Task: estimate the PBEsol result for the (110) surface of TiPd2In [Fm-3m] (11.2 Å film).
Answer: surface energy σ 1.50 J m-2

Q: What does r2SCAN give for the monoclinic AgAs2(001) surface [P21/c] (11.6 Å thick layer)?
A: The surface energy σ is 0.78 J m-2.

Task: estimate the SevenNet-0 (machine-learned potential) result for the (010) surface of Sc6SiTe5 [C2/m] (6.1 Å film).
Answer: surface energy σ 0.66 J m-2

Q: What does PBEsol give for the cubic VMnAl2(110) surface [F-43m] (12.4 Å thick layer)?
A: The surface energy σ is 2.21 J m-2.

Task: estimate the HISS result for the monoclinic EuGa(001) surface [C2/m] (5.2 Å thick layer) (remark: doubtful: it includes the strain energy of another functional's geometry).
Answer: surface energy σ 0.50 J m-2

Task: estimate the vdW-DF3-opt1 result for the tetragonal Mg2CdN2(110) surface [I4/mmm] (6.6 Å thick layer) (remark: doubtful: it includes the strain energy of another functional's geometry).
Answer: surface energy σ 0.74 J m-2

Q: What does r2SCAN give for the orthorhombic HfNiP(010) surface [Pnma] (5.5 Å thick layer)?
A: The surface energy σ is 2.18 J m-2.

Q: What does r2SCAN give for the cubic USb(001) surface [Fm-3m] (12.2 Å thick layer) (remark: doubtful: the run may have ended in a false, metastable or unconverged electronic or spin state)?
A: The surface energy σ is 0.92 J m-2.

Q: What does PBEsol give for the (100) surface of Ba6PdAg5 [Cmmm] (8.4 Å film)?
A: The surface energy σ is 0.48 J m-2.

Q: What does PBEsol give for the (100) surface of CaCu2GaGe [Imm2] (12.0 Å film)?
A: The surface energy σ is 1.13 J m-2.

Q: What does r2SCAN+D4 give for the monoclinic Cs2Cd2OSe2(010) surface [C2/m] (8.7 Å thick layer)?
A: The surface energy σ is 0.47 J m-2.

Q: What does PET-MAD-S 1.6 (machine-learned potential) give for the (100) surface of BeZnSn2As4 [I-42m] (5.8 Å film)?
A: The surface energy σ is 0.86 J m-2.